1. CuAl2-type iron digermanide: DFT-PBE ΔE_f -0.07 eV atom⁻¹
2. KFe(SO4)2·H2O in P21/m: r2SCAN+rVV10 ΔE_f -1.61 eV atom⁻¹
3. BaAuZnSb₂ in I-4m2: r2SCAN+rVV10 ΔE_f -0.55 eV atom⁻¹
4. Pr₂NiTiO₆ in P2₁/c: DFT (r2SCAN) ΔE_f -3.14 eV atom⁻¹
5. Ca3ZnAlAs4 in C2: DFT (r2SCAN) ΔE_f -1.01 eV atom⁻¹
6. LaPd2In in Fm-3m: DFT (r2SCAN) ΔE_f -0.75 eV atom⁻¹
7. ordered AuI₀.₅Cl₀.₅ in Amm2: r2SCAN+rVV10 ΔE_f -0.10 eV atom⁻¹
8. NaLi₂Bi in P6₃/mmc: DFT-PBE ΔE_f -0.42 eV atom⁻¹
9. Na₂B₂TeO₇ in C2/c: DFT (r2SCAN) ΔE_f -1.97 eV atom⁻¹
10. Cs₂MnWO₆ in P-6m2: r2SCAN+U ΔE_f -2.00 eV atom⁻¹
11. V₂Fe₅ in P6/mmm: DFT-PBE ΔE_f -0.02 eV atom⁻¹
12. Ce3Ni7Al13Ge6 in R3m: DFT (r2SCAN) ΔE_f -0.59 eV atom⁻¹
13. NaInPo₂ in Pna2₁: r2SCAN+rVV10 ΔE_f -0.50 eV atom⁻¹
14. Cs₂SnBi₂ in Ibam: hybrid DFT (HSE06) ΔE_f -0.39 eV atom⁻¹
15. Rb2LiVS4 in Fddd: r2SCAN+rVV10 ΔE_f -1.38 eV atom⁻¹
16. Cu₃Al₂Te₄I in I-4m2: r2SCANh ΔE_f -0.45 eV atom⁻¹
17. 2H delafossite silver aluminum oxide: r2SCAN+rVV10 ΔE_f -2.23 eV atom⁻¹
18. SrCaSiO4 in Pnma: DFT (r2SCAN) ΔE_f -3.30 eV atom⁻¹
19. D019 MoRh3 in P63/mmc: DFT-PBE ΔE_f -0.26 eV atom⁻¹
20. CsHg₂AlS₄ in I-42d: DFT-PBE ΔE_f -0.77 eV atom⁻¹
21. EuB₂O₃F₂ in P31m: HSE06+D3 ΔE_f -3.10 eV atom⁻¹
22. Tm₃NiGe₄ in P-62c: DFT-PBE ΔE_f -0.69 eV atom⁻¹
23. CsKBa₂F₆ in P2₁/m: DFT (r2SCAN) ΔE_f -3.63 eV atom⁻¹
24. Li2US3 in C2/m: hybrid DFT (HSE06) ΔE_f -1.75 eV atom⁻¹